Simulation summary

We ran LAK on r²SCAN geometries on an In atom (bonded to 6 O; 3.92 Å from the defect) at an O vacancy (charge +2; the missing O was bonded to 1 In and 3 Zn; nearest metals Zn at 2.0 Å, In at 2.2 Å, Zn at 2.4 Å, Zn at 2.7 Å and Zn at 3.3 Å) in amorphous InGaZnO4 (remark: such values missed their lab check, which had only other elements; a learned potential made the glass; includes a lasting rearrangement of the glass) and found that its ¹¹⁵In nuclear quadrupole coupling constant (C_Q) is -121 MHz.